First-principles data

According to r2SCAN with HSE06 band edges, the Mg vacancy in CrMgO4 (Cmcm) has an unpaired-electron count n_unp at a net charge of +2 of 0.00, an unpaired-electron count n_unp at a net charge of +1 of 1, an unpaired-electron count n_unp at a net charge of -1 of 1 and an unpaired-electron count n_unp at a net charge of -2 of 0.00. At the r2SCAN+rVV10 with HSE06 band edges level, an Al substitutional on Ge in Sr2GeSe4 (Ama2) shows an unpaired-electron count n_unp at a net charge of +1 of 0.00, an unpaired-electron count n_unp at a net charge of 0 of 1 and an unpaired-electron count n_unp at a net charge of -1 of 0.00. According to r2SCAN+rVV10 with HSE06 band edges, a Nb substitutional on W in WOBr4 (I4) (remark: further charges may be stable) has an unpaired-electron count n_unp at a net charge of 0 of 1 and an unpaired-electron count n_unp at a net charge of -1 of 0.00. At the r2SCAN with HSE06 band edges level, a Mn substitutional on Ga in wurtz-stannite GaCd2AgS4 shows an unpaired-electron count n_unp at a net charge of +2 of 2, an unpaired-electron count n_unp at a net charge of +1 of 3, an unpaired-electron count n_unp at a net charge of 0 of 4 and an unpaired-electron count n_unp at a net charge of -1 of 5.